First-principles data

Within r2SCAN+rVV10, a rearranged form of bare β-Si3N4(0001), after replacing 2 N by 3 O at 1.3 places per nm² (surface unit cell of 1.50 nm²) (remark: a rebuilt layer, which a real surface needn't reach; from a provisional projection) is found to have a mean ICOHP in the starting surface of the silicon–nitrogen back bonds that remain intact, surface Si subsequently bonded to 1 added O of -7.94 eV and a mean ICOHP of the intact Si–N back bonds after modification, for surface Si bonded to 1 added O of -8.07 eV.